Simulation summary

OH-covered amorphous SiO₂ (4.1 nm⁻²), etch step (*O)Si(OH)3 + H2O(g) → *OH + Si(OH)4(g) (H2O breaking the last Si-O back bond, with a neighbouring group of the surface as the proton's relay; once the site has reacted with 1 H2O), four-coordinate silicon site, initial bond distances to oxygen 1.61, 1.62, 1.63 and 1.64 Å, 1.45 nm² cell | ωB97M-V//r²SCAN+rVV10 with a CCSD(T) cluster correction (remark: r2SCAN+rVV10 missed its lab check on barriers; one patch of a glass that a learned potential made; one site of one small amorphous model; the surface is metastable, as it has a lower form) | energy barrier from the adsorbed state: 1.43 eV | ETS − E_separated reactants: 0.85 eV | reverse barrier height referenced to the adsorbed products: 1.32 eV | overall activation energy with desorption included, taken as the largest climb from any state to a later one: 1.43 eV
H-terminated Si₀.₅Ge₀.₅(100)-(2×1) surface with one H per dimer atom, etch step (*Ge)2(*GeH)SiF + HF(g) + H2O(g) → (*Ge)2SiF2 + *GeH2 + H2O(g) (HF breaking the Si-Ge dimer bond, with H2O as the proton's relay), initial bond lengths at one Si site: Si–F 1.61 Å, Si–Ge 2.38, 2.39, 2.45 Å, cell area 1.22 nm² | r²SCAN+rVV10 (remark: this method missed its lab check on barriers; a higher saddle may lie on the way; a lower path may exist; one random arrangement of the alloy; the saddle covers only a later part of the step) | energy barrier from the adsorbed state: 0.83 eV | ETS − E_separated reactants: -0.06 eV
chlorine-terminated Si(001)-2×1 surface, in-plane strain +1.5% (positive = tensile), reaction SiCl2(g) + Cl* → SiCl3* (insertion in a surface bond) at a surface Si atom, 2.44 nm² simulation cell | rev-vdW-DF2//r²SCAN+rVV10 (remark: not checked against measurements) | energy barrier measured from the adsorbed state: 0.33 eV | ETS − E(separated reactants): 0.08 eV | reverse reaction barrier: 1.48 eV | maximum uphill energy along the reaction pathway, from any state to any later one: 0.33 eV
otherwise H-covered Ge(001)-2×1, reaction GeH2(g) → GeH2* (addition to dangling bonds; the Ge atom bridges the two sites) at the two atoms of one dimer (bare Ge and bare Ge), 2.56 nm² cell | r²SCAN+rVV10 (remark: this method missed its lab check on barriers; no saddle was found) | activation barrier relative to the start of the reaction pathway: 0.00 eV
amorphous Si₃N₄ surface with 4.3 NH₂ nm⁻² and 4.3 NH nm⁻², reaction Ru(chd)(CO)3 → RuC9H8O3(NH2)* (in which the surface's Si-N bond parts, with what it took from the surface in brackets; Ru(chd)(CO)3 = tricarbonyl(1,3-cyclohexadiene)ruthenium), 1.16 nm² periodic slab model | rev-vdW-DF2//r²SCAN+rVV10 (remark: r2SCAN+rVV10 missed its lab check on barriers; its edge-sharing tetrahedra may be unusually reactive; one patch of a glass that a learned potential made; the slab has a lower form) | reaction barrier from the adsorbed state: 1.63 eV | energy of the transition state with respect to the separated reactants: 0.94 eV
clean Si(001)-2×1, strained by +3.0% in its plane, with its top layer of P, reaction 2 P (top layer) → P2(g) + a dimer vacancy (desorption of a group V dimer) at the two atoms of one dimer (bare P and bare P), 2.51 nm² simulation cell | r²SCAN+rVV10 (remark: not checked against measurements; for the first to leave a perfect terrace; no saddle was found) | Ea: 5.12 eV
uncovered monoclinic HfO₂ (1̄11), etch step CH2F2(g) → CH2F (on 1 Hf and 1 O) + F (on 1 Hf) (CH2F2 breaking its C-F bond), in-plane supercell area: 1.31 nm2 | ωB97M-V//r²SCAN+rVV10 (remark: not checked against measurements) | energy barrier from the adsorbed state: 1.45 eV | ETS − E_separated reactants: 0.56 eV | Ea,rev: 2.88 eV | effective activation energy Ea,eff (largest uphill climb from any state to a later one): 1.45 eV
bare molybdenum(110), reaction Mo(C6H6)2 → C12H11Mo* + H* (by C-H scission) at a full inhibitor layer of butanethiol (bound by BuSH → C4H9S* + ½ H2; 5.9 per nm²), less one molecule per cell,, 1.54 nm² periodic slab model | optB88-vdW//r²SCAN+rVV10 (remark: not checked against measurements; a spectator ligand has slipped on or left its metal) | reaction barrier from the adsorbed state: 3.38 eV